Task: estimate the PBE+U result for the cadmium manganese zinc sulfide CdMnZnS₃ (Imm2, #44) ((001)-plane biaxial strain: +1.5%, cell clamped out of plane).
Answer: net magnetic moment μ 0.00 μB per atom

Q: What does PBE+U give for LiCrOF₃ (P2₁, #4)?
A: The net magnetic moment μ is 0.33 μB per atom.

Q: What does PBE give for the Pd-Ni-Al compound PdNi₆Al (P4/mmm, #123) (biaxial ε_∥ = +1.6%, (001) plane)?
A: The net magnetic moment μ is 0.27 μB per atom.

Task: estimate the PBEsol+U result for Mn₂SeTe (P2/m, #10) (ε_[001] = -1.5%, uniaxial).
Answer: net magnetic moment μ 0.00 μB per atom